Simulation summary

formula; space group; case; method; remark; result
SiNCl; Pca2_1; -; rev-vdW-DF2; -; V/N 17.6 Å³/atom
CaPm4S4; P3m1; -; r2SCAN+rVV10; 4f moments left out; "maximum local magnetic moment 0.08 μ_B; saturation magnetization 0.00 T; magnitude of the spin polarization at the Fermi level 19 %; energy of the lowest non-ferromagnetic order relative to the ferromagnetic state 77 meV per magnetic atom"
BeGaAsTe; Pmn2_1; -; r2SCAN; -; magnetic moment per atom 0.00 μB per atom
Li2MnN2; Ibam; -; r2SCAN+rVV10; -; E_f -0.67 eV/atom
SmPd2Sb2; P4/nmm; -; PBEsol; -; f-electron excitation energy to the unoccupied bands in the Hubbard-I approximation 6.4 eV
ScCu4In; F-43m; -; PBE; -; magnetic moment per atom 0.00 μB per atom
Mn2SnSe4; Cmmm; -; r2SCAN+rVV10; -; "crystal density 5.71 g/cm^3; ΔE vs. competing phases 13 meV atom⁻¹; E_coh 3.74 eV/atom; DOS at the Fermi level 0.02 per eV per atom"
manganese(VI) oxide (MnO3); Pm-3m; ISPIN = 1; r2SCAN+U; -; K0 215 GPa